First-principles data

compound & symmetry & functional & lowest ω$_{opt}$(Γ) (< 0 if imaginary) [1/cm] \\
\hline
L12 Pd$_{3}$Pt & Pm-3m & r²SCAN & 133.6 \\
Al$_{2}$LiSc$_{3}$ & P4/mmm & PET-MAD-S 1.6 (machine-learned potential) & 123.8 \\